DFT results

Formula  Symmetry  Functional  Result
orthorhombic BFe2Ta  Cmcm, orthorhombic  DFT-r2SCAN  states at the Fermi level per eV per atom of its element (Ta 5d) 0.44; states at the Fermi level per eV per atom of its element (Fe 3d) 0.76; states at the Fermi level per eV per atom of its element (B 2p) 0.12
tetragonal CuNbPt2  I4/mmm, tetragonal  DFT-r2SCAN  states at the Fermi level per eV per atom of its element (Nb 4d) 1.01; states at the Fermi level per eV per atom of its element (Pt 5d) 0.19; states at the Fermi level per eV per atom of its element (Cu 3d) 0.071
hexagonal Nb3S4  P6_3/m, hexagonal  DFT-r2SCAN  states at the Fermi level per eV per atom of its element (Nb 4d) 0.85; states at the Fermi level per eV per atom of its element (S 3p) 0.17
tetragonal LaMgSn6  P4/mmm, tetragonal  DFT-r2SCAN  states at the Fermi level per eV per atom of its element (La 5d) 0.53; states at the Fermi level per eV per atom of its element (La 4f) 0.16; states at the Fermi level per eV per atom of its element (Sn 5s) 0.069; states at the Fermi level per eV per atom of its element (Sn 5p) 0.39
tetragonal Ca2IrO4  I4_1/acd, tetragonal  DFT-r2SCAN  states at the Fermi level per eV per atom of its element (Ca 3d) 0.030; states at the Fermi level per eV per atom of its element (Ir 5d) 1.32; states at the Fermi level per eV per atom of its element (O 2p) 0.19
Cu2FeSnS4  P-42m  DFT-r2SCAN  states at the Fermi level per eV per atom of its element (Cu 3d) 0.004; states at the Fermi level per eV per atom of its element (Fe 3d) 0.063; states at the Fermi level per eV per atom of its element (Sn 5s) 0.006; states at the Fermi level per eV per atom of its element (Sn 5p) 0.003; states at the Fermi level per eV per atom of its element (S 3p) 0.004
orthorhombic Co5Ti6Zn  Immm, orthorhombic  DFT-r2SCAN  states at the Fermi level per eV per atom of its element (Ti 3d) 0.86; states at the Fermi level per eV per atom of its element (Co 3d) 0.20; states at the Fermi level per eV per atom of its element (Zn 3d) 0.018
orthorhombic B4MnNbTa  Imm2, orthorhombic  DFT-r2SCAN  states at the Fermi level per eV per atom of its element (Ta 5d) 0.43; states at the Fermi level per eV per atom of its element (Nb 4d) 0.41; states at the Fermi level per eV per atom of its element (Mn 3d) 0.54; states at the Fermi level per eV per atom of its element (B 2p) 0.062
tetragonal Al4CaCu9  I4/mcm, tetragonal  DFT-r2SCAN  states at the Fermi level per eV per atom of its element (Ca 3d) 0.50; states at the Fermi level per eV per atom of its element (Cu 3d) 0.12; states at the Fermi level per eV per atom of its element (Al 3p) 0.66
monoclinic C3Ga3Hf2Nb4  C2/c, monoclinic  DFT-r2SCAN  states at the Fermi level per eV per atom of its element (Hf 5d) 0.32; states at the Fermi level per eV per atom of its element (Nb 4d) 0.52; states at the Fermi level per eV per atom of its element (Ga 4s) 0.009; states at the Fermi level per eV per atom of its element (Ga 4p) 0.15; states at the Fermi level per eV per atom of its element (C 2p) 0.060
hexagonal Ni6PSn2  P-62m, hexagonal  DFT-r2SCAN  states at the Fermi level per eV per atom of its element (Ni 3d) 0.23; states at the Fermi level per eV per atom of its element (Sn 5s) 0.040; states at the Fermi level per eV per atom of its element (Sn 5p) 0.17; states at the Fermi level per eV per atom of its element (P 3p) 0.16
tetragonal CoFe2Rh  P4/mmm, tetragonal  DFT-r2SCAN  states at the Fermi level per eV per atom of its element (Fe 3d) 0.80; states at the Fermi level per eV per atom of its element (Co 3d) 0.22; states at the Fermi level per eV per atom of its element (Rh 4d) 0.31
monoclinic Al11IrLa  C2/m, monoclinic  DFT-r2SCAN  states at the Fermi level per eV per atom of its element (La 5d) 0.57; states at the Fermi level per eV per atom of its element (La 4f) 0.16; states at the Fermi level per eV per atom of its element (Ir 5d) 0.35; states at the Fermi level per eV per atom of its element (Al 3p) 0.21
orthorhombic AlCa2Rh2  Immm, orthorhombic  DFT-r2SCAN  states at the Fermi level per eV per atom of its element (Ca 3d) 0.24; states at the Fermi level per eV per atom of its element (Rh 4d) 0.36; states at the Fermi level per eV per atom of its element (Al 3p) 0.31
monoclinic Cr2F8Mo  C2/m, monoclinic  r2SCAN+U  states at the Fermi level per eV per atom of its element (Cr 3d) 0.41; states at the Fermi level per eV per atom of its element (Mo 4d) 0.007; states at the Fermi level per eV per atom of its element (F 2p) 0.019
trigonal RhRu  P-3m1, trigonal  DFT-r2SCAN  states at the Fermi level per eV per atom of its element (Ru 4d) 0.83; states at the Fermi level per eV per atom of its element (Rh 4d) 1.12